{"compound": "Li₄PdCdIn₂", "space_group": "R3m, No. 160", "method": "PET-OMAD-S (machine-learned potential)", "softest optical mode frequency at q = 0 (negative if unstable) [cm^-1]": 52.64}
{"compound": "BaAl₂SnO₆", "space_group": "Imm2, No. 44", "method": "rigid-ion Morse (force field)", "softest optical mode frequency at q = 0 (negative if unstable) [cm^-1]": -91.54}
{"compound": "ordered Cd₀.₅Zn₀.₅Se₀.₅Te₀.₅", "space_group": "P3m1, No. 156", "method": "PET-OMat-S (machine-learned potential)", "softest optical mode frequency at q = 0 (negative if unstable) [cm^-1]": 34.74}
{"compound": "ordered Ba₀.₇₅Sr₀.₂₅Te", "space_group": "Pm3̄m, No. 221", "method": "PBEsol", "softest optical mode frequency at q = 0 (negative if unstable) [cm^-1]": 40.16, "average ε_∞": 6.258, "directionally averaged long-wavelength refractive index": 2.502, "Δn (n_e − n_o)": 0.000}